Simulation summary

MACE-MPA-0 (machine-learned potential) run on Sn3Si2GeO12 (P2) (remark: doubtful: the cell and its end members may not have kept one structure) finished: energy of mixing from SnSiO4 and SnGeO4 in the P2 structure = -3.708 meV/atom